{"compound": "tetragonal ordered AlAs0.8Sb0.2", "space_group": "I-4m2, #119", "method": "r2SCAN+D3(BJ)-ATM", "remark": "doubtful", "electron effective mass [m_e]": 0.35}
{"compound": "cubic LaPdBi", "space_group": "F-43m, #216", "method": "PET-OMAD-S (machine-learned potential)", "formation energy [eV/atom]": -0.99}
{"compound": "trigonal Hf2SnS4Se2", "space_group": "P-3m1, #164", "system": "shear strain of +3.6% between the [0001] and [1-100] directions", "method": "vdW-DF", "calculated band gap [eV]": 0.50}
{"compound": "rhombohedral ordered Sr0.5Ca1.5Pt3Cu", "space_group": "R3m, #160", "method": "r2SCAN+SOC", "remark": "doubtful: it includes the strain energy of another functional's geometry", "formation energy [eV/atom]": -0.83}
{"compound": "monoclinic BaAl2O4", "space_group": "C2, #5", "system": "uniaxial [001] strain of -2.4%", "method": "DFT-PBEsol", "lowest optical phonon at the zone centre (negative if imaginary) [cm⁻¹]": 58.77, "mean electronic relative permittivity": 3.076, "long-wavelength refractive index (mean over directions)": 1.754, "experimental value": "unstrained BaAl2O4 (P63): refractive index = 1.683 (at 589 nm)"}
{"compound": "ZrTi3Ge2", "space_group": "I4mm", "method": "MVS", "density of states within about 0.2 eV of the Fermi level [states/eV per atom]": 0.920}
{"compound": "trigonal BeCdSSe", "space_group": "P3m1, #156", "method": "DFT-PBEsol", "formation energy [eV/atom]": -0.58}
{"compound": "TiCrNiAl", "space_group": "F-43m", "system": "+1.2% uniaxial strain along [001]", "method": "AM05", "magnetic moment [μB/atom]": 0.27}
{"compound": "orthorhombic RbAgNa2SeS", "space_group": "Imm2, #44", "method": "DD-r2SCANH", "calculated smallest direct gap [eV]": 2.128}
{"compound": "ZnTe", "system": "uniaxial [111] strain of +1%", "method": "rMS-RPBEl", "energy relative to the unstrained cell [meV/atom]": 1.044, "uniaxial stress, positive in tension [GPa]": 1.037}
{"compound": "CaSe2", "space_group": "C2/c", "method": "r2SCAN+D3(BJ)-ATM", "remark": "doubtful", "static dielectric constant": 17.7}
{"compound": "orthorhombic CsAuZnSe2", "space_group": "Cmme, #67", "system": "shear strain of +3.38% between the [001] and [100] directions", "method": "DFT-PBEsol", "calculated smallest direct gap [eV]": 1.729}
{"compound": "tetragonal Sc2Se", "space_group": "I4/mmm, #139", "system": "using the Sc2Te cell parameters", "method": "PET-OMAD-S (machine-learned potential)", "remark": "without LO-TO splitting", "highest zone-center phonon [cm-1]": 273}
{"compound": "cubic TiV2Cu", "space_group": "F-43m, #216", "method": "SevenNet-0 (machine-learned potential)", "volume [Å³/atom]": 13.8}
{"compound": "trigonal HfNb2Mo3N6", "space_group": "P312, #149", "method": "DFT-r2SCAN", "volume [Å³/atom]": 10.6}
{"compound": "tetragonal Ba4SrAu2O8", "space_group": "I4/mmm, #139", "method": "MACE-MPA-0 (machine-learned potential)", "volume [Å³/atom]": 17.8}
{"compound": "YCrF6", "space_group": "R-3", "system": "-4.5% biaxial strain in the (0001) plane", "method": "DFT-HSE06", "remark": "without LO-TO splitting", "highest zone-center phonon [cm-1]": 635}
{"compound": "tetragonal Y2Ag3", "space_group": "I4/mmm, #139", "method": "DFT (LDA)", "density of states within about 0.2 eV of the Fermi level [states/eV per atom]": 0.650}
{"compound": "BaNi2P2", "space_group": "I4/mmm", "system": "at 4.5 GPa", "method": "AM05", "remark": "without LO-TO splitting", "highest zone-center phonon [cm-1]": 368}
{"compound": "monoclinic WAlO4", "space_group": "C2/m, #12", "system": "shear strain of +1.5% between the [100] and [010] directions", "method": "PET-MAD-S 1.6+D3(BJ) (machine-learned potential)", "lowest optical phonon at the zone centre (negative if imaginary) [cm⁻¹]": 160.1}
{"compound": "orthorhombic CsAuCaTe2", "space_group": "Cmme, #67", "method": "DFT-r2SCAN", "formation energy [eV/atom]": -1.18}
{"compound": "tetragonal MgNiO2", "space_group": "I41/amd, #141", "method": "OFR2", "remark": "not the ground state", "volume [Å³/atom]": 9.1}
{"compound": "SnSi4C5", "space_group": "I-4m2", "method": "mBEEF", "remark": "doubtful", "hole mass (harmonic mean over directions) [m_e]": 0.528}
{"compound": "tetragonal Cs2KOBr", "space_group": "P4/mmm, #123", "system": "using the Cs2KOI cell parameters", "method": "MN12-SX", "remark": "doubtful: the run may have ended in a false, metastable or unconverged electronic or spin state", "calculated band gap [eV]": 0.73}
{"compound": "orthorhombic Ti2O", "space_group": "Pnnm, #58", "system": "using the Zr2O cell parameters", "method": "r2SCAN+SOC", "density of states within about 0.2 eV of the Fermi level [states/eV per atom]": 0.589}
{"compound": "trigonal ordered Si0.5Sn0.5", "space_group": "P3m1, #156", "system": "+2.4% (10-10) biaxial strain, out-of-plane dimension fixed", "method": "DFT-HSE06", "calculated band gap [eV]": 0.00}
{"compound": "orthorhombic LaIr2B2", "space_group": "Fddd, #70", "method": "DFT-r2SCAN", "formation energy [eV/atom]": -0.85}
{"compound": "BeCN2", "space_group": "I-4m2", "method": "DFT-HSE06", "calculated band gap [eV]": 5.06}
{"compound": "trigonal LaAu2ZnAl2", "space_group": "P-3m1, #164", "system": "using the LaAu2ZnGa2 cell parameters", "method": "DFT-HSE06", "calculated band gap [eV]": 0.00}
{"compound": "rhombohedral BaIrF6", "space_group": "R-3m, #166", "method": "DFT-r2SCAN", "formation energy [eV/atom]": -2.70}
{"compound": "rhombohedral ordered In0.4Al0.6As0.8Sb0.2", "space_group": "R3m, #160", "method": "PBE0", "calculated band gap [eV]": 1.70}
{"compound": "tetragonal Li2CaSiSe4", "space_group": "I-4, #82", "method": "DFT-r2SCAN", "calculated band gap [eV]": 3.07}